Compound	Space group	Method	Remark	E_f [eV per atom]
HfZrN2I2	R3m	PBE+D3(BJ)	-	-1.64
Mo3ReS5Te3	Cm	rev-vdW-DF2	doubtful: it includes the strain energy of another functional's geometry	-0.53
Co6MoSi6	P6/mmm	PET-OMat-S (machine-learned potential)	-	-0.46
TiNiSi	F-43m	PBEsol	-	-0.82